Calculated properties

When a (001) slab of MgZn2 in C2/c (t_film = 12.1 Å) is calculated with LDA, the density of states within about 0.2 eV of the Fermi level is 0.276 states/eV per atom. When the (101) surface of Y3Ge2 in P4/mbm (7.3 Å film) is calculated with HSE06, the density of states within about 0.2 eV of the Fermi level is 0.637 states/eV per atom. When a (001) film of Sc3BiTe2 (about 12 Å thick (on the ordered crystal's own axes), with S for the outermost Te) is calculated with HSE06, the density of states within about 0.2 eV of the Fermi level is 0.621 states/eV per atom. We ran HSE06 on the (100) surface of TaGeSb in P4/nmm (7.4 Å film) and found that its density of states within about 0.2 eV of the Fermi level is 0.616 states/eV per atom. We ran r2SCAN on Ca2Ir2InSn3 in Cm and found that its density of states within about 0.2 eV of the Fermi level is 0.368 states/eV per atom. We ran rev-vdW-DF2 on a (100) slab of HfAuAg in P4/nmm (t_film = 10.3 Å) (remark: doubtful) and found that its density of states within about 0.2 eV of the Fermi level is 0.519 states/eV per atom. When Sr2Cu2Zn in Immm is calculated with HISS, the density of states within about 0.2 eV of the Fermi level is 0.427 states/eV per atom. We ran r²SCAN-L on a (100) slab of AuCu2SiS4 in I-42m (t_film = 13.4 Å) and found that its density of states within about 0.2 eV of the Fermi level is 0.654 states/eV per atom.